Computed values

[r²SCAN] IrCa6Ba2 (space group Fm-3m, cubic): barium site moment = 0.11 μ_B, iridium site moment = 0.05 μ_B
[r²SCAN] PdV2C (space group R-3m, rhombohedral): interband contribution to ε2 at 3 eV = 18, interband contribution to ε2 at 5 eV = 11
[r²SCAN] Ti2SnC MAX phase (space group P63/mmc): unscreened Drude plasma energy = 4.63 eV, smallest principal Drude plasma energy ħω_p = 3.27 eV, ħω of the lowest plasmon = 16.18 eV, solar absorptance at zero transmittance = 47 %, luminous transmittance of a 10 nm thick film = 25 %, spectral extent of optical hyperbolicity = 0.00 eV
[r²SCAN] HfRh6Sb (space group P4/mmm): interband contribution to ε2 at 3 eV = 19, interband contribution to ε2 at 5 eV = 8.6